DFT results

We ran r²SCAN ΔSCF on r²SCAN+rVV10 geometries on a surface Zn atom (bonded to 4 O; 1.3 Å below the adsorbate-free surface's top heavy atom) beside the adsorbed product of the step O-H* + Sn(OMe)4 → O-Sn(OMe)3* + MeOH on hydroxylated wurtzite ZnO(0001), with 5.6 bridging OH per nm² (coverage 0.92 per nm²) (remark: its lab check passed, but had no case like this; the slab has an unscreened polarization field; the product may have lower forms) and found that its final-state (screening) part of the Zn 2p3/2 shift (relative to the substrate's own line) is 0.17 eV.